Calculated properties

r²SCAN run on triclinic Cs₂EuO₂ (P1̄, #2) finished: maximum local moment m_max = 6.32 Bohr magnetons, net magnetization = 0.51 T, absolute spin polarisation at the Fermi level = 92 %, min(E_non-FM) − EFM = 8 meV per magnetic atom
r2SCAN+rVV10 run on monoclinic YBiHfO₅ (P2₁/c, #14) finished: ΔEf = -3.06 eV/atom
r²SCAN run on orthorhombic Mg₂IrO₄ (Imma, #74) finished: maximum local moment m_max = 0.45 Bohr magnetons, net magnetization = 0.00 T, min(E_non-FM) − EFM = -10 meV per magnetic atom
r2SCAN+rVV10 run on triclinic YCuNiS₄ (P1̄, #2) (remark: the magnetic order is undecided) finished: maximum local moment m_max = 1.12 Bohr magnetons, net magnetization = 0.00 T, absolute spin polarisation at the Fermi level = 100 %, min(E_non-FM) − EFM = -1 meV per magnetic atom
r²SCAN run on orthorhombic YIn₄N₅ (Pnma, #62) finished: calculated minimum vertical gap between the valence and conduction bands = 0.34 eV
r²SCAN run on monoclinic Sn₃Si₃Bi (P2₁/c, #14) finished: cell volume per atom = 30.3 Å³/atom
r²SCAN run on orthorhombic TcTe₂O₆ (Pmmn, #59) finished: ΔEf = -1.19 eV/atom
r2SCAN+rVV10 run on PdC (R-3m) finished: mass per unit volume = 9.44 g/cc, energy above the convex hull of competing phases = 332 meV per atom, cohesive energy Ec = 5.75 eV/atom, total DOS at the Fermi energy = 0.48 per eV per atom
r2SCAN+rVV10 run on TeO2 (P212121), (011) surface finished: ionization potential = 6.41 eV
r²SCAN run on tetragonal CdZr₂O₂ (I4/mmm, #139) finished: modulus of elasticity in shear = 74 GPa, Young's modulus = 184 GPa
r²SCAN run on rhombohedral Na₃FeSc₂Ir₂O₉ (R3m, #160) finished: stabilization energy of the most stable spin configuration found, collinear or not, relative to the trial's own configuration = 16.0 meV per magnetic atom, non-collinear energy gain ΔE at fixed cell and atomic positions = 25.7 meV per magnetic atom, angle between the closest noncollinear magnetic moments = 120 deg, noncollinear stabilization energy relative to the most stable collinear configuration = 16.0 meV per magnetic atom, noncoplanar stabilization energy relative to the most stable coplanar or collinear spin configuration = 0.0 meV per magnetic atom, energy gain of the most stable spin configuration, collinear or otherwise, over ferromagnetic alignment = 350 meV per magnetic atom
r2SCAN+rVV10 run on tetragonal Ga₅As₄P (I4̄m2, #119) finished: magnetization M = 0.00 μB/atom
r²SCAN run on tetragonal Ti₂CuSn (P4/nmm, #129) finished: maximum local moment m_max = 0.52 Bohr magnetons, net magnetization = 0.00 T, absolute spin polarisation at the Fermi level = 0.00 %, min(E_non-FM) − EFM = -7 meV per magnetic atom
r2SCAN+U run on rhombohedral SrMn(CO₃)₂ (R3̄c, #167) finished: mass per unit volume = 3.58 g/cc, energy above the convex hull of competing phases = 21 meV per atom
r²SCAN run on hexagonal LaSc₂Ge₃ (P6₃/mmc, #194) finished: ΔEf = -0.76 eV/atom
HSE06 run on orthorhombic IrO(OH) (Pmn2₁, #31) finished: calculated minimum vertical gap between the valence and conduction bands = 3.48 eV